- dicalcium ruthenate (Ca2RuO4) [Pbca, orthorhombic], (010) surface, top layer O, then Ca: r²SCAN tensile surface stress averaged over directions -0.3 N/m